Calculated properties

Task: estimate the RPBE ΔSCF on r2SCAN+rVV10 geometries result for a surface Ru atom (bonded to O and 9 Ru, and to N of the adsorbate; 1.1 Å below the adsorbate-free surface's top heavy atom; one of 2 alike) beside adsorbed atomic N on Ru(0001), with a quarter layer of O in hcp hollows (2×2) (coverage 0.99 per nm²).
Answer: core-level Ru 3d5/2 binding energy (from the Fermi level, calibrated to one measured line) 280.26 eV and core-level Ru 3d5/2 binding-energy shift (relative to the substrate's own line) 0.26 eV